First-principles data

diffusion of the interstitial N along the Σ3 (112)[1-10] symmetric tilt grain boundary in CsCl-type NiAl / r2SCAN (remark: not checked against measurements) / segregation energy from the same defect in bulk NiAl (negative if bound) -0.69 eV